[DFT (r2SCAN)] GaN (gallium nitride), Mg–Li defect pair (Mg_Ga–Li_Ga), charge -1, C1 but nearly Cs symmetry, local vibrational mode: the 4th highest of 5, in a phonon gap: tilt of the defect Li atom's oscillation direction away from the c-axis = 74 deg